## gas-phase reaction Zr(OMe)3(OiPr) → Zr(OMe)2(OiPr) + OMe
a collision-limit estimate on r2SCAN-D4//PBE0-D3(BJ) results
remark: not checked against measurements
log10 of an upper bound on the high-pressure rate constant in s⁻¹ (200 °C): -29.3
log10 of an upper bound on the high-pressure rate constant in s⁻¹ (300 °C): -20.7
log10 of an upper bound on the high-pressure rate constant in s⁻¹ (400 °C): -14.6

## gas-phase reaction V(NH2)4 → V(NH2)3 + NH2
a collision-limit estimate on PBE0-D3(BJ) results
remark: not checked against measurements
log10 of an upper bound on the high-pressure rate constant in s⁻¹ (200 °C): -14.8
log10 of an upper bound on the high-pressure rate constant in s⁻¹ (300 °C): -8.9
log10 of an upper bound on the high-pressure rate constant in s⁻¹ (400 °C): -4.7

## the gas-phase reaction HfCp2Me2 → HfCpMe2 + Cp
a collision-limit estimate on PBE0-D3(BJ) results
remark: not checked against measurements
log10 of an upper bound on the high-pressure rate constant in s⁻¹ (200 °C): -24.6
log10 of an upper bound on the high-pressure rate constant in s⁻¹ (300 °C): -16.6
log10 of an upper bound on the high-pressure rate constant in s⁻¹ (400 °C): -10.9

## gas-phase reaction Si(iPr)(OMe)3 → Si(OMe)3 + iPr
a collision-limit estimate on ωB97M(2)//PBE0-D3(BJ) results
remark: not checked against measurements
log10 of an upper bound on the high-pressure rate constant in s⁻¹ (200 °C): -21.7
log10 of an upper bound on the high-pressure rate constant in s⁻¹ (300 °C): -14.4
log10 of an upper bound on the high-pressure rate constant in s⁻¹ (400 °C): -9.2